{"compound": "intermetallic CoFe", "space_group": "Imma", "system": "C2/m symmetry prior to optimization", "method": "MEAM (force field)", "relative total energy (Imma phase taken as zero) [meV atom⁻¹]": 0.00}
{"compound": "lanthanum aluminum oxide (LaAlO3)", "space_group": "I4/mcm", "method": "PBE", "remark": "doubtful: it includes the strain energy of another functional's geometry", "relative total energy (Imma phase taken as zero) [meV atom⁻¹]": 0.48}
{"compound": "vanadium sulfide (VS2)", "space_group": "Pa-3", "method": "r2SCAN", "remark": "doubtful: it includes the strain energy of another functional's geometry", "relative total energy (Imma phase taken as zero) [meV atom⁻¹]": -172.8}